Simulation summary

With r²SCAN, we obtain for orthorhombic Pt$_3$NiRh$_3$ [Cmcm] (remark: doubtful) a Rh$_3$Ni$_4$–Rh$_3$Pt$_4$ mixing energy (I4/mmm endmembers as reference) of -37.33 meV atom⁻¹.
With LDA, we obtain for orthorhombic Pt$_2$Ni$_2$Rh$_3$ [Cmcm] (remark: doubtful: it includes the strain energy of another functional's geometry) a Rh$_3$Ni$_4$–Rh$_3$Pt$_4$ mixing energy (I4/mmm endmembers as reference) of -30.36 meV atom⁻¹.